## AgCrHfS4 (Imma)
DFT-r2SCAN results
hole effective mass along the b axis: 0.83 m_e
hole effective mass along [001]: 0.96 m_e
effective mass of holes in the a direction: 1.0 m_e

## C<sub>17</sub>H<sub>15</sub>ClO<sub>2</sub>S (P-1, #2)
r2SCAN+rVV10 results
hole effective mass at 14° from the b axis: 6.9 m_e
hole effective mass at 18° from the normal to the bc plane: 8.6 m_e

## C<sub>4</sub>HF<sub>3</sub>N<sub>2</sub>O (P2<sub>1</sub>/c, #14)
r2SCAN+rVV10 results
hole effective mass along the b axis: 7.5 m_e
m<sub>h</sub>* (3° from c): 26 m_e

## Ga<sub>2</sub>CuSe<sub>3</sub>I (Cm, #8)
r2SCAN+rVV10 results
hole effective mass along the b axis: 0.33 m_e
m<sub>h</sub>* (3° from c): 1.8 m_e
hole effective mass at 3° from the normal to the bc plane: 15 m_e

## Al<sub>2</sub>CaSiO<sub>6</sub> (Cc, #9)
DFT-r2SCAN results
m<sub>h</sub>* (9° from c): 7.0 m_e
hole effective mass along the b axis: 16 m_e
hole effective mass at 9° from the normal to the bc plane: 22 m_e

## Ba2LaNbO6 (C2/m)
DFT-r2SCAN results
m<sub>h</sub>* normal to the bc plane: 2.3 m_e
hole effective mass along [001]: 2.4 m_e
hole effective mass along the b axis: 4.7 m_e

## BaKAsO<sub>4</sub> (Pnma, #62)
DFT-r2SCAN results
effective mass of holes in the a direction: 6.3 m_e
hole effective mass along [001]: 7.4 m_e
hole effective mass along the b axis: 8.2 m_e

## TiMgI<sub>4</sub> (P2/m, #10)
r2SCAN+U+rVV10 results
hole effective mass along the b axis: 1.9 m_e
effective mass of holes in the a direction: 2.3 m_e

## TiSr<sub>2</sub>O<sub>4</sub> (P2<sub>1</sub>/c, #14)
DFT-r2SCAN results
hole effective mass at 29° from the normal to the bc plane: 4.1 m_e
hole effective mass along the b axis: 4.2 m_e
m<sub>h</sub>* (29° from c): 41 m_e

## WRb<sub>2</sub>Br<sub>6</sub> (C2/m, #12)
r2SCAN+U+rVV10 results
hole effective mass along the b axis: 2.1 m_e
m<sub>h</sub>* (2° from c): 3.0 m_e
hole effective mass at 2° from the normal to the bc plane: 11 m_e

## VTl<sub>2</sub>Se<sub>2</sub>F (P2<sub>1</sub>/m, #11)
DFT-r2SCAN results
m*<sub>h</sub> (7° off [101]): 0.94 m_e
hole effective mass along the b axis: 1.4 m_e
m*<sub>h</sub> (25° off [10−1]): 4.2 m_e

## GaZnAgS<sub>3</sub> (Cm, #8)
DFT-r2SCAN results
hole effective mass along the b axis: 0.42 m_e
m<sub>h</sub>* (2° from c): 2.9 m_e
hole effective mass at 2° from the normal to the bc plane: 9.8 m_e

## BaGaBO<sub>3</sub>F<sub>2</sub> (P6<sub>3</sub>/m, #176)
DFT-r2SCAN results
in-plane (ab) hole effective mass: 2.6 m_e

## Bi<sub>2</sub>HgFr<sub>4</sub> (R-3m, #166)
r2SCAN+rVV10 results
in-plane (ab) hole effective mass: 0.99 m_e
hole effective mass along [001]: 1.1 m_e

## K2Ti(IO3)6 (R-3)
DFT-r2SCAN results
in-plane (ab) hole effective mass: 9.0 m_e
hole effective mass along [001]: 5.1 m_e

## SnMnCu<sub>2</sub>Te<sub>2</sub>Se<sub>2</sub> (C2, #5)
r2SCAN+rVV10 results
effective mass of holes at 11° to the a-axis: 0.29 m_e
hole effective mass along the b axis: 0.74 m_e
m* of holes at 11° from the normal to (001): 3.5 m_e

## PdHgFr<sub>2</sub>Cl<sub>6</sub> (I4/mmm, #139)
r2SCAN+rVV10 results
in-plane (ab) hole effective mass: 2.1 m_e
hole effective mass along [001]: 0.59 m_e

## SrCsP (P4/nmm, #129)
r2SCAN+rVV10 results
in-plane (ab) hole effective mass: 2.1 m_e
hole effective mass along [001]: 0.60 m_e

## Cd<sub>3</sub>SrO<sub>4</sub> (Cmmm, #65)
DFT-r2SCAN results
hole effective mass along the b axis: 0.57 m_e
hole effective mass along [001]: 1.5 m_e
effective mass of holes in the a direction: 1.6 m_e

## IrWTe4 (Cm)
r2SCAN+rVV10 results
hole effective mass at 12° from the normal to the bc plane: 0.51 m_e
m<sub>h</sub>* (12° from c): 0.89 m_e
hole effective mass along the b axis: 1.5 m_e

## BaKPSe<sub>4</sub> (Pnma, #62)
r2SCAN+rVV10 results
hole effective mass along the b axis: 0.38 m_e
effective mass of holes in the a direction: 2.6 m_e
hole effective mass along [001]: 5.0 m_e

## BiTbBr<sub>6</sub> (C2, #5)
r2SCAN+rVV10 results
hole effective mass at 3° from the normal to the bc plane: 1.3 m_e
m<sub>h</sub>* (3° from c): 2.4 m_e
hole effective mass along the b axis: 3.0 m_e

## MoO<sub>5</sub>P (Pnma, #62)
r2SCAN+U results
hole effective mass along the b axis: 3.2 m_e
hole effective mass along [001]: 11 m_e
effective mass of holes in the a direction: 16 m_e

## ReK<sub>3</sub>ClF<sub>6</sub> (P4/mbm, #127)
DFT-r2SCAN results
hole effective mass along [001]: 17 m_e

## TiNaRbO<sub>3</sub> (C2/c, #15)
DFT-r2SCAN results
m<sub>h</sub>* (3° from c): 1.5 m_e
hole effective mass at 3° from the normal to the bc plane: 6.6 m_e
hole effective mass along the b axis: 21 m_e

## WFeNdNaO<sub>6</sub> (P2<sub>1</sub>, #4)
r2SCAN+U results
hole effective mass along the b axis: 2.6 m_e

## NaPb2SbBr8 (P2/m)
r2SCAN+rVV10 results
m* of holes at 8° from the normal to (001): 0.61 m_e
hole effective mass along the b axis: 0.95 m_e
effective mass of holes at 8° to the a-axis: 1.1 m_e

## CsYCoS3 (Cmcm)
r2SCAN+rVV10 results
hole effective mass along [001]: 0.76 m_e
effective mass of holes in the a direction: 1.6 m_e

## α-TiNBr
r2SCAN+rVV10 results
effective mass of holes in the a direction: 0.21 m_e
hole effective mass along the b axis: 0.35 m_e

## NbCeO<sub>4</sub>Cl (C2/m, #12)
DFT-r2SCAN results
hole effective mass along [001]: 0.73 m_e

## BaP<sub>10</sub> (Cmc2<sub>1</sub>, #36)
DFT-r2SCAN results
hole effective mass along [001]: 0.78 m_e
hole effective mass along the b axis: 0.86 m_e
effective mass of holes in the a direction: 2.0 m_e

## ZrHSeCl (R3m, #160)
r2SCAN+rVV10 results
in-plane (ab) hole effective mass: 0.55 m_e
hole effective mass along [001]: 3.2 m_e